Calculated properties

rSCAN predicts that TaNbNi2Ga2 intermetallic (P-4m2, no. 115) (remark: doubtful: it includes the strain energy of another functional's geometry) has an energy of mixing from TaNiGa and NbNiGa in the F-43m structure of -0.274 meV/atom.